Within HSE06, Ga substituting for Al (site 1 of 3) in Sr4CaAl9 [R-3m] (11.1% Ga) is found to have a density of states N(E) averaged over approximately E_F ± 0.4 eV of 0.380 states/eV per atom.
Within r²SCAN, the Vac(Ir)⁰ defect (site 3 of 3) in Ir₅MgMo₄ [P4/mmm] (supercell of 40 atoms) is found to have a mean radial shift ⟨Δr⟩ of the defect's first neighbours (negative if inward) of -0.019 Å and a maximum host-atom displacement of 0.101 Å.
Within LDA, the (101) surface of Ti2Co [I4/mmm] (11.3 Å film) is found to have a magnetic moment per atom of 0.00 μ_B/atom.
Within MS-B86bl, the AsIn₂Sb(110) surface [I-42d] (13.4 Å slab) is found to have an E_vac − E_VBM of 4.62 eV.
Within PBEsol+DMFT, CoSi [Pnma] is found to have a highest long-lived on-site d-electron moment in the paramagnetic (PM) phase of 0.221 Bohr magnetons, a maximum instantaneous local moment of a d shell of 1.346 Bohr magnetons and a m*/m_band of 1.524.
The Cu(Ir) defect in BaIr₂ [P4₃32] (1 out of 16) was studied in PBEsol, where its density of states N(E) averaged over approximately E_F ± 0.4 eV equals 0.619 states/eV per atom.
Within HSE06, BaNiO₄Sr [Cmcm] is found to have a magnetic moment per atom of 0.01 μ_B/atom.
A two-dimensional (2D) nanosheet of GaHgITe was studied in HSE03 (remark: doubtful), where its electron affinity equals 3.70 eV.
The C(S) defect (3-fold site) in Al₅S₈ [F-43m] (1 out of 32) was studied in LDA, where its density of states N(E) averaged over approximately E_F ± 0.4 eV equals 0.002 states/eV per atom.
The Vac(Cu)⁰ defect in CuTi₂W [P4/mmm] (supercell of 32 atoms) was studied in r²SCAN, where its maximum host-atom displacement equals 0.042 Å.
Within HSE06, the Bi(Sn) defect in Ge₃SnTe₄ [R3m] (1 out of 4) is found to have a calculated largest energy gap near the Fermi level of 0.250 eV and a calculated E_LUMO − E_HOMO of 0.000 eV.
Within PET-OMat-S (machine-learned potential), Ce₂MgNi₂ [P4/mbm] is found to have an average volume per atom of 20.4 A^3/atom.
Within optPBE-vdW, IrLa₂Lu₄Te₂ [Amm2] is found to have a density of states N(E) averaged over approximately E_F ± 0.4 eV of 0.901 states/eV per atom.
The Ag(Pd) defect in δ-Al₃Pd₂ (1 out of 18) was studied in r²SCAN, where its density of states N(E) averaged over approximately E_F ± 0.4 eV equals 0.219 states/eV per atom.
AsIn₃NP [Cm] was studied in r²SCAN, where its a equals 13.24 Å, its unit cell dimension b equals 4.008 Å and its c equals 11.22 Å.
The Co(Hg) defect in β-HgS (1 out of 16) was studied in BEEF-vdW, where its total spin magnetic moment of the cell equals 2.926 Bohr magnetons and its maximum site-projected spin moment equals 2.214 Bohr magnetons.
Within PBEsol, the Hf₂MoN₂Ti(010) surface [Amm2] (7.5 Å slab) is found to have a density of states N(E) averaged over approximately E_F ± 0.2 eV of 0.725 states/eV per atom.
the RuTa₅(100) surface [C2/m] (19.4 Å slab) was studied in PBEsol, where its surface energy per unit area equals 3.41 J/m^2.
Within SevenNet-0 (machine-learned potential), the (100) surface of Mg2Cd3STe4 [Imm2] (4.5 Å film) is found to have a surface energy per unit area of 0.18 J/m^2.
NbPd₂Zr₃ [P4/mmm] was studied in r2SCAN+D3(BJ), where its average volume per atom equals 18.8 A^3/atom.
the S₃Sr(100) surface [Aea2] (6.7 Å slab) was studied in HISS (remark: doubtful: it includes the strain energy of another functional's geometry), where its surface energy per unit area equals 0.28 J/m^2.
Within r²SCAN, Ag₂S₄SnSr [I222] (remark: doubtful: two programs disagree under PBEsol) is found to have an average nearest-neighbor distance ⟨d_NN⟩ of 2.521 Å and a c of 7.833 Å.
Within PBEsol, a thin (0001)-oriented layer of BaSn₃ (thickness ≈ 8 Å, Ge substituted for the outermost Sn) is found to have an electron work function of 3.19 eV.
the RhZn₈(110) surface [I4/mmm] (11.5 Å slab) was studied in r²SCAN (remark: doubtful), where its density of states N(E) averaged over approximately E_F ± 0.2 eV equals 0.322 states/eV per atom.